First-principles data

When tetragonal intermetallic MnFeNi<sub>2</sub> (I4/mmm) is calculated with MEAM (force field) (remark: doubtful: it relaxed to a cell whose proportions differ from the given one's by over 8%), the polycrystalline shear modulus in the Voigt-Reuss-Hill approximation is 63.99 GPa, the Young's modulus (Voigt–Reuss–Hill average) is 171.3 GPa, the max. Γ phonon freq. (computed cell) is 267.8 cm-1, the Poisson's ratio ν<sub>H</sub> in the Hill approximation is 0.338, the longitudinal wave velocity of the polycrystalline aggregate is 5.657 km s⁻¹ and the S-wave velocity of the polycrystalline material is 2.797 km s⁻¹.

We ran PBEsol on orthorhombic intermetallic TaWMo (Fmm2) and found that its density of states N(E) averaged over approximately E<sub>F</sub> ± 0.4 eV is 0.497 states/eV per atom.

We ran PBE on NiTiGe half-Heusler and found that its calculated energy gap is 0.66 eV.

We ran LDA on tetragonal intermetallic VCr (P4/nmm) (2 + 2 superlattice) and found that its volume per atom is 11.7 A^3/atom.

When orthorhombic iron platinum boride (FePtB<sub>2</sub>) (Pmc2<sub>1</sub>) is calculated with PBE (remark: doubtful: it includes the strain energy of another functional's geometry), the enthalpy of formation is -0.07 eV per atom.

We ran PBE+D3(BJ) on a sheet of B2S2Te (two layers, turned 180°, S over B) and found that its WF is 3.67 eV.

We ran PET-MAD-S 1.6 (machine-learned potential) on cubic barium dichloride and found that its enthalpy of formation is -2.98 eV per atom. In experiments on BaCl2 (Pnma), the formation enthalpy is -862.7 kJ/mol, or -2.98 eV/atom (298 K).

We ran PBE+D3(BJ) on a nanosheet of molybdenum(IV) selenide (two layers, turned 180°, Se over a hollow) and found that its ionization potential is 5.07 eV.

When a sheet of TiS2 is calculated with vdW-DF2, the ionization potential is 6.16 eV.

We ran PW91 on orthorhombic intermetallic Ag<sub>5</sub>CuInSn (Pmm2) (1 + 1 superlattice) (remark: doubtful: it includes the strain energy of another functional's geometry) and found that its enthalpy of formation is 0.00 eV per atom.

When Cd2Hg2SeSTe2 (Pmm2) (1 + 1 superlattice) is calculated with Stillinger-Weber (force field), the volume per atom is 29.9 A^3/atom.

When orthorhombic ordered Hf<sub>0.5</sub>Ti<sub>0.5</sub>O<sub>2</sub> (Cmmm) (1 + 1 superlattice) is calculated with PBEsol, the D<sub>calc</sub> is 7.087 g/cm^3, the mean nearest-neighbor separation is 1.982 Å, the unit-cell edge length a is 6.616 Å, the lattice constant b is 6.665 Å, the c-axis length is 3.086 Å and the average nearest-neighbor distance around Ti (CN = 6) is 1.976 Å. Experimentally, Hf0.5Ti0.5O2 (Pbcn) has a density of 7.21 g/cm³.

When cubic intermetallic Be<sub>4</sub>CuCd (F-43m) is calculated with PBEsol (remark: doubtful: it includes the strain energy of another functional's geometry), the enthalpy of formation is 0.04 eV per atom.

When rhombohedral Nb<sub>2</sub>NO (R-3m) is calculated with WC, the density of states N(E) averaged over approximately E<sub>F</sub> ± 0.4 eV is 0.555 states/eV per atom.

When monoclinic ordered Sn<sub>0.25</sub>Ge<sub>0.75</sub>Se (Pm) is calculated with PET-OMat-S (machine-learned potential), the volume per atom is 25.2 A^3/atom.

When tetragonal magnesium thallium indium hydride (Mg<sub>2</sub>TlInH<sub>6</sub>) (P4/mmm) (2 + 2 superlattice) is calculated with PBE (remark: doubtful: the gap is so narrow that the bands may be inverted), the conduction-band effective mass is 0.25 mₑ.

We ran PBEsol on orthorhombic intermetallic Mn<sub>2</sub>Pt<sub>3</sub>Ni<sub>3</sub> (Pmmm) and found that its volume per atom is 12.7 A^3/atom.

We ran PBEsol on triclinic ZnMgSi<sub>2</sub>S<sub>6</sub> (P1) (2 + 2 superlattice) (remark: doubtful) and found that its conduction-band effective mass is 0.53 mₑ.

When tetragonal magnesium zinc cadmium oxide (MgZnCd<sub>2</sub>O<sub>4</sub>) (P-4m2) (2 + 2 superlattice) is calculated with PBEsol, the calculated energy gap is 0.27 eV.

We ran PBE on tetragonal titanium tungsten oxide (TiWO<sub>4</sub>) (P-42<sub>1</sub>m) (2 + 2 superlattice) and found that its density of states N(E) averaged over approximately E<sub>F</sub> ± 0.4 eV is 0.525 states/eV per atom.

When rhombohedral B<sub>2</sub>NAs (R3m) is calculated with PBE, the volume per atom is 9.9 A^3/atom.

We ran MACE-MPA-0 (machine-learned potential) on orthorhombic potassium lanthanum bismuth antimonide (K<sub>2</sub>La<sub>2</sub>BiSb) (Imm2) (1 + 1 superlattice) and found that its bulk elastic modulus is 31 GPa.

We ran r²SCAN+D3(BJ) on orthorhombic cesium silver oxide (CsAgO) (Cmcm) and found that its conduction-band effective mass is 0.95 mₑ.

We ran PBE+D3(BJ) on a sheet of Sb2SSeTe (two layers, parallel, Te over S) (remark: doubtful) and found that its ionization potential is 5.77 eV.

We ran PBEsol on cubic intermetallic VW (Pm-3m) (1 + 1 superlattice) and found that its density of states N(E) averaged over approximately E<sub>F</sub> ± 0.4 eV is 0.751 states/eV per atom.

When orthorhombic gallium aluminum indium antimonide (Ga<sub>2</sub>AlInSb<sub>4</sub>) (Pmm2) (2 + 2 superlattice) is calculated with SevenNet-0 (machine-learned potential), the volume per atom is 31.7 A^3/atom.

We ran PBEsol on tungsten aluminium boride MAB phase and found that its density of states N(E) averaged over approximately E<sub>F</sub> ± 0.4 eV is 0.206 states/eV per atom.

When B3 aluminium antimonide is calculated with PET-OMAD-S (machine-learned potential), the enthalpy of formation is -0.12 eV per atom. Experimentally, it has a formation enthalpy of -50.2 kJ/mol, or -0.26 eV/atom (cubic, 298 K).

When a sheet of VTe2 (two layers, parallel, Te over a hollow) is calculated with PBE, the WF is 4.83 eV.

When Mn6InGaC2 (Fm-3m) (1 + 1 superlattice) is calculated with PBEsol, the density of states N(E) averaged over approximately E<sub>F</sub> ± 0.4 eV is 0.916 states/eV per atom, the electron spin polarization in an energy window around E<sub>F</sub> is -28.80 % and the highest spin magnetic moment among all atomic sites is 1.397 μ_B.

We ran PBE on rhombohedral ordered Mo<sub>0.5</sub>W<sub>0.5</sub>O<sub>3</sub> (R-3m) (2 + 2 superlattice) (remark: doubtful: the gap is so narrow that the bands may be inverted) and found that its directional harmonic mean hole mass ⟨1/m<sub>h</sub>*⟩⁻¹ is 1.740 mₑ.

When rhombohedral Zr<sub>3</sub>Hf<sub>3</sub>C<sub>2</sub>N<sub>2</sub> (R3) (2 + 2 superlattice) is calculated with PBEsol, the volume per atom is 14.3 A^3/atom.